With DFT (r2SCAN), we obtain for Pd2NbIn in Fm-3m a density of 10.30 g/cm³, a cohesive energy of 4.60 eV/atom and a states at Fermi level of 0.52 per eV per atom.
With DFT (r2SCAN), we obtain for CaAl2H2 in P-3m1, no. 164 a density of 2.08 g/cm³, an energy above competing phases of 107 meV/atom and a states at Fermi level of 0.05 per eV per atom.
Calculations on CsPd5AlTe2 in P4/mmm, no. 123 with r²SCAN+rVV10 yield a density of 7.93 g/cm³, an energy above competing phases of -4 meV/atom, a cohesive energy of 4.20 eV/atom and a states at Fermi level of 0.37 per eV per atom.
With DFT (LDA), we obtain for CsAu2F7 in Cc, no. 9 a density of 6.52 g/cm³.
With DFT (r2SCAN), we obtain for Tl3AsO4 in P63 a density of 7.26 g/cm³, an energy above competing phases of -91 meV/atom and a cohesive energy of 3.75 eV/atom.
With DFT (r2SCAN), we obtain for K3CuMo2O8 in P2_1/c, no. 14 a density of 3.52 g/cm³, an energy above competing phases of 49 meV/atom and a cohesive energy of 4.91 eV/atom.
With DFT (r2SCAN), we obtain for Si2B3O4N3 in Cmm2, no. 35 (without spin polarization) a density of 1.92 g/cm³ and a cohesive energy of 6.59 eV/atom.
Calculations on LiPd2Cu in P4/mmm with DFT (PBEsol) yield a density of 9.17 g/cm³ and a states at Fermi level of 0.45 per eV per atom.
Calculations on NaLiNi2Ge2 in P4mm, no. 99 with DFT (r2SCAN) yield a density of 4.71 g/cm³, an energy above competing phases of 46 meV/atom, a cohesive energy of 3.56 eV/atom and a states at Fermi level of 0.36 per eV per atom.
Calculations on AcNiSn3 in Cmmm, no. 65 with DFT (r2SCAN) yield a density of 8.33 g/cm³, an energy above competing phases of -16 meV/atom, a cohesive energy of 4.14 eV/atom and a states at Fermi level of 0.31 per eV per atom.
Calculations on HgV2O6 in C2/m with r²SCAN+rVV10 yield a density of 6.11 g/cm³, an energy above competing phases of 6 meV/atom and a cohesive energy of 5.17 eV/atom.
With DFT (r2SCAN), we obtain for KReO3 in Pm-3m, no. 221 a density of 7.71 g/cm³, an energy above competing phases of 31 meV/atom, a cohesive energy of 5.27 eV/atom and a states at Fermi level of 0.32 per eV per atom.